Q: What does r2SCAN+rVV10 on rev-vdW-DF2 geometries give for an ordered monolayer of the carboxylic acid C19H38O2 (R-COOH → RCOO* + ½ H2, R = octadecyl) on clean tungsten (110) surface (remark: not checked against measurements; a small difference, which magnifies errors)?
A: The grafting energy per additional molecule between grafting densities of 4.04 and 4.72 nm⁻² (negative = favourable) is -3.8 eV.

Task: estimate the BEEF-vdW on rev-vdW-DF2 geometries result for an ordered monolayer of the amine C8H19N (R-NH2 → RNH2*, R = octyl) on bare m-HfO<sub>2</sub>(-111) surface (remark: not checked against measurements; a small difference, which magnifies errors).
Answer: grafting energy per additional molecule between grafting densities of 2.29 and 4.58 nm⁻² (negative = favourable) -0.7 eV

Q: What does optB88-vdW on rev-vdW-DF2 geometries give for an ordered monolayer of the silanetriol C6H8O3Si (O-H* + R-Si(OH)3 → O-Si(OH)2R* + H2O, R = phenyl) on hydroxylated α-Al2O3(0001), with 15.3 bridging OH per nm² (remark: not checked against measurements; the silanes aren't cross-linked; a small difference, which magnifies errors)?
A: The grafting energy per additional molecule between grafting densities of 3.41 and 5.11 nm⁻² (negative = favourable) is 1.7 eV.

Task: estimate the r2SCAN+rVV10 on rev-vdW-DF2 geometries result for an ordered monolayer of the amine C18H39N (R-NH2 → RNH2*, R = octadecyl) on clean molybdenum (110) surface (remark: not checked against measurements; a small difference, which magnifies errors).
Answer: grafting energy per additional molecule between grafting densities of 3.58 and 4.09 nm⁻² (negative = favourable) -1.8 eV and grafting energy per additional molecule between grafting densities of 4.09 and 4.77 nm⁻² (negative = favourable) -2.1 eV

Q: What does rev-vdW-DF2//r2SCAN+rVV10 give for an inhibitor layer of methanesulfonic acid (bound by MeSO3H → CH3SO3* + ½ H2) on bare TiN(100) surface (in-plane cell area 1.78 nm²) (remark: r2SCAN+rVV10 missed its lab check on layers' densities and losses)?
A: The incremental reaction energy per molecule from 3.9 to 4.5 molecules per nm² is -2.45 eV, the incremental reaction energy per molecule from 4.5 to 5 molecules per nm² is -2.34 eV and the incremental reaction energy per molecule from 5 to 5.6 molecules per nm² is -2.42 eV.

Q: What does r2SCAN+rVV10 on rev-vdW-DF2 geometries give for an ordered monolayer of the phosphonic acid C4H11O3P (R-PO(OH)2 → RPO3* + H2, R = butyl) on clean copper (100) surface (remark: not checked against measurements; a small difference, which magnifies errors)?
A: The grafting energy per additional molecule between grafting densities of 3.94 and 4.51 nm⁻² (negative = favourable) is 0.5 eV and the grafting energy per additional molecule between grafting densities of 4.51 and 5.26 nm⁻² (negative = favourable) is 3.0 eV.

Task: estimate the ωB97M-V//r2SCAN+rVV10 result for an inhibitor layer of pyrrole (bound by pyrrole → C4H4N* + H*, opening a bond of the surface) on amorphous Si<sub>3</sub>N<sub>4</sub> with 4.3×10¹⁴ cm⁻² NH<sub>2</sub> and 4.3×10¹⁴ cm⁻² NH (in-plane cell area 1.16 nm²) (remark: r2SCAN+rVV10 missed its lab check on layers' densities and losses; one more molecule would fit; one patch of a glass that a learned potential made; sensitive to the site; the slab has a lower form; this layer may not form).
Answer: incremental reaction energy per molecule from 0.9 to 1.7 molecules per nm² -1.18 eV and incremental reaction energy per molecule from 1.7 to 2.6 molecules per nm² -0.02 eV

Task: estimate the r2SCAN+rVV10 on rev-vdW-DF2 geometries result for an ordered monolayer of the amine C4H11N (R-NH2 → RNH2*, R = butyl) on bare m-ZrO<sub>2</sub>(-111) surface (remark: not checked against measurements; a small difference, which magnifies errors).
Answer: grafting energy per additional molecule between grafting densities of 2.25 and 4.51 nm⁻² (negative = favourable) -1.1 eV

Task: estimate the optB88-vdW on rev-vdW-DF2 geometries result for an ordered monolayer of the aminosilane C15H35NOSi (O-H* + R-SiMe2(NMe2) → O-SiMe2R* + HNMe2, R = 11-hydroxyundecyl) on hydroxylated (0001) surface of α-quartz SiO<sub>2</sub> (geminal silanols, 9.7 OH/nm²) (remark: not checked against measurements; a small difference, which magnifies errors).
Answer: grafting energy per additional molecule between grafting densities of 1.95 and 2.44 nm⁻² (negative = favourable) -1.8 eV and grafting energy per additional molecule between grafting densities of 2.44 and 3.25 nm⁻² (negative = favourable) -1.0 eV

Q: What does optB88-vdW on rev-vdW-DF2 geometries give for an ordered monolayer of the carboxylic acid C12H24O3 (R-COOH → RCOO* + H*, R = 11-hydroxyundecyl, H* on a surface anion) on bare m-WO<sub>3</sub>(001) surface (remark: not checked against measurements; a small difference, which magnifies errors; at one density or more, protons moved, so the layer isn't quite the equation's product)?
A: The grafting energy per additional molecule between grafting densities of 1.84 and 3.69 nm⁻² (negative = favourable) is -2.9 eV.

Q: What does r2SCAN+rVV10 on rev-vdW-DF2 geometries give for an ordered monolayer of the alkene C14H12 (Si-H* + R-CH=CH2 → Si-CH2CH2R*, R = biphenyl-4-yl) on Si(111), with one H on each top Si atom (remark: not checked against measurements; a small difference, which magnifies errors)?
A: The grafting energy per additional molecule between grafting densities of 3.13 and 3.91 nm⁻² (negative = favourable) is -2.8 eV and the grafting energy per additional molecule between grafting densities of 3.91 and 5.21 nm⁻² (negative = favourable) is -0.8 eV.

Q: What does rev-vdW-DF2 give for an ordered monolayer of the phosphonic acid C11H25O4P (R-PO(OH)2 → RPO3H* + H*, R = 11-hydroxyundecyl, H* on a surface anion) on TiO<sub>2</sub> (anatase, (101) surface, no adsorbates) (remark: not checked against measurements; a small difference, which magnifies errors)?
A: The grafting energy per additional molecule between grafting densities of 2.58 and 3.45 nm⁻² (negative = favourable) is -2.9 eV.

Q: What does rev-vdW-DF2//r2SCAN+rVV10 give for an inhibitor layer of methanesulfonic acid (bound by MeSO3H → CH3SO3* + ½ H2) on pristine Ru(0001) (in-plane cell area 1.57 nm²) (remark: r2SCAN+rVV10 missed its lab check on layers' densities and losses)?
A: The incremental reaction energy per molecule from 0 to 0.6 molecules per nm² is -1.87 eV, the incremental reaction energy per molecule from 0.6 to 1.3 molecules per nm² is -1.85 eV, the incremental reaction energy per molecule from 1.3 to 1.9 molecules per nm² is -1.81 eV, the incremental reaction energy per molecule from 1.9 to 2.5 molecules per nm² is -1.80 eV, the incremental reaction energy per molecule from 2.5 to 3.2 molecules per nm² is -1.71 eV and the incremental reaction energy per molecule from 3.2 to 3.8 molecules per nm² is -1.72 eV.

Q: What does BEEF-vdW on rev-vdW-DF2 geometries give for an ordered monolayer of the thiol C6H5F9S (R-SH → RS* + ½ H2, R = 1H,1H,2H,2H-perfluorohexyl) on clean silver (111) surface (remark: not checked against measurements; without the metal adatoms that real thiolates bind; a small difference, which magnifies errors)?
A: The grafting energy per additional molecule between grafting densities of 2.32 and 2.78 nm⁻² (negative = favourable) is -1.0 eV and the grafting energy per additional molecule between grafting densities of 2.78 and 3.47 nm⁻² (negative = favourable) is -1.0 eV.